{"compound": "Sc5Bi3S", "space_group": "No. 193", "method": "r²SCAN", "remark": "metallic, and in good metals electrons carry most of the heat", "bulk over shear modulus": 1.75, "longitudinal sound speed [km/s]": 4.27, "transverse sound speed [km/s]": 2.43, "mean sound speed [km/s]": 2.70, "Debye temperature [K]": 285, "minimum lattice thermal conductivity [W/(m K)]": 0.64}
{"compound": "Sr2(SO3)(SO4)", "space_group": "No. 8", "method": "r²SCAN", "gap slope with pressure [meV/GPa]": 52.4, "theoretical gap slope with log volume [eV]": -1.88, "theoretical least direct gap slope with log volume [eV]": -2.21, "hydrostatic bulk modulus [GPa]": 35.9}
{"compound": "AgCu2GeF8", "space_group": "P-1", "method": "r²SCAN+U", "electrons per atom (filled shells, Ge 4p)": 0.7, "band centre from the Fermi level (filled shells, Ge 4p) [eV]": -8.27, "electrons per atom (filled shells, F 2p)": 5.6, "band centre from the Fermi level (filled shells, F 2p) [eV]": -5.96}
{"compound": "CaNb4O6", "space_group": "No. 123", "method": "r²SCAN", "mean Bader charge (Ca) [e]": 1.69, "mean Bader charge (Nb) [e]": 1.57, "mean Bader charge (O) [e]": -1.33}
{"compound": "Rb5SbO4F2", "space_group": "No. 38", "method": "r²SCAN", "nearest neighbours (Sb–O) [Å]": 1.89, "nearest neighbours (Rb–O) [Å]": 2.73, "nearest neighbours (Rb–F) [Å]": 2.74}
{"compound": "Na4LiBiO5", "space_group": "No. 12", "method": "r²SCAN", "distance to the next valence band [eV]": 0.03}
{"compound": "Ra2HgSn", "space_group": "No. 225", "method": "r²SCAN shifted to the HSE06 gap", "direct absorption at 589 nm [per μm]": 100, "efficiency of an ideal solar cell 0.5 μm thick by direct absorption [%]": 4.9}
{"compound": "stibioclaudetite (SbAsO3)", "space_group": "P21/c", "method": "HSE", "theoretical band gap [eV]": 4.50}
{"compound": "RhZnGe", "space_group": "No. 139", "method": "r²SCAN", "electrons per atom (filled shells, Rh 4d)": 8.5, "band centre from the Fermi level (filled shells, Rh 4d) [eV]": -3.14, "electrons per atom (filled shells, Zn 3d)": 10, "band centre from the Fermi level (filled shells, Zn 3d) [eV]": -7.75, "electrons per atom (filled shells, Ge 4s)": 1.4, "band centre from the Fermi level (filled shells, Ge 4s) [eV]": -9.46}
{"compound": "Lu(OH)2Cl", "space_group": "P21/m", "method": "r²SCAN+rVV10", "shear modulus [GPa]": 36.6, "Young's modulus [GPa]": 92.4, "Poisson ratio": 0.26, "density [g/cm³]": 6.02, "hydrostatic bulk modulus [GPa]": 61.1, "universal anisotropy index": 1.4}
{"compound": "(N2)(AsF5)", "space_group": "P1", "method": "r²SCAN + spin-orbit coupling", "valence spin splitting [meV]": 10, "conduction spin splitting [meV]": 0.00}
{"compound": "Ca6Ag2Al", "space_group": "Fmmm", "method": "r²SCAN", "reflectance (450 nm) [%]": 47, "reflectance (550 nm) [%]": 74, "reflectance (633 nm) [%]": 77, "reflectance (650 nm) [%]": 78}
{"compound": "Pr2SmN3", "space_group": "P-3m1", "method": "r²SCAN shifted to the HSE06 gap", "refractive index at 589 nm (across c)": 2.68, "refractive index at 589 nm (along c)": 2.67}
{"compound": "Gd2Ir2Be", "space_group": "No. 71", "method": "r²SCAN", "reflectance (450 nm) [%]": 46, "reflectance (550 nm) [%]": 47, "reflectance (633 nm) [%]": 46, "reflectance (650 nm) [%]": 46}
{"compound": "Mg2PdSn2", "space_group": "No. 12", "method": "r²SCAN", "wavelength (dip in reflectance) [nm]": 700, "reflectance (dip in reflectance) [%]": 54}
{"compound": "Sc2HfTiN4", "space_group": "P2/m", "method": "r²SCAN", "unscreened plasma energy of free electrons [eV]": 5.64, "least unscreened plasma energy over polarisations [eV]": 5.47, "lowest plasmon [eV]": 2.22, "width of clear window above plasmon [eV]": 0.00, "plasmonic quality −ε1/ε2 at 633 nm": 1.2, "sunlight absorbed by an opaque piece [%]": 41}
{"compound": "CuAsOSe", "space_group": "No. 4", "method": "r²SCAN", "nearest neighbours (As–O) [Å]": 1.79, "nearest neighbours (Cu–Se) [Å]": 2.35}
{"compound": "Pd5Pt5In2", "space_group": "C2/m", "method": "r²SCAN", "reflectance (450 nm) [%]": 60, "reflectance (550 nm) [%]": 64, "reflectance (633 nm) [%]": 66, "reflectance (650 nm) [%]": 67}
{"compound": "Ti4RhPt3", "space_group": "No. 6", "method": "r²SCAN", "interband ε2 (3 eV)": 21, "interband ε2 (5 eV)": 13}
{"compound": "Ba5Au2Sn", "space_group": "No. 140", "method": "r²SCAN", "volume [Å³/atom]": 39.5}
{"compound": "C9H10EuNO12", "space_group": "No. 2", "method": "r²SCAN+rVV10", "volume [Å³/atom]": 9.9}
{"compound": "K2TaVO6", "space_group": "No. 99", "method": "r²SCAN shifted to the HSE06 gap", "refractive index at 589 nm (across c)": 2.53, "refractive index at 589 nm (along c)": 2.18}
{"compound": "Ca2RhAu", "space_group": "No. 123", "method": "r²SCAN", "states at Fermi level with spin-orbit coupling [per eV per atom]": 0.26}
{"compound": "Rb2NaRhF6", "space_group": "Fm-3m", "method": "HSE", "theoretical least direct gap [eV]": 4.49, "theoretical band gap with spin-orbit coupling [eV]": 4.39}